{"formula": "Zn3Se2Te", "sg": "I-4m2", "xc": "Stillinger-Weber (force field)", "remark": "without LO-TO splitting", "ω_max(Γ) [1/cm]": 324}
{"formula": "SrCaLa4C2Sn2", "sg": "I4/mmm", "xc": "HSE", "calculated Eg [eV]": 0.0}